Simulation summary

pristine α-Al2O3(0001), gain peak (mostly the antisymmetric deformation of CH3 bonded to N) in the infrared difference spectrum (after less before, reacting groups only, field normal to the surface, 20 cm-1 line width) of the step SiMe3(NMe2) → SiMe3* + NMe2*, cell covering 1.4 square nanometres
functional: r2SCAN+rVV10
remark: not checked against measurements; the product may have lower forms
infrared intensity gained (per cell, as that of one line of the same height): 7.2 km/mol

c-Si, chromium on a lattice site (Cr_Si), charge -1, spin 3/2, about C3v symmetry, nucleus: Si with 4 Si at 2.36 Å, 3.84 Å from the atom with the most spin, mean of 6 alike
functional: DD-PBE0 on HSE06 geometries
remark: the isotropic part lacks core polarization
isotropic ²⁹Si hyperfine coupling a: -6.03 MHz
axial ²⁹Si hyperfine coupling b (A∥ = a + 2b): -0.10 MHz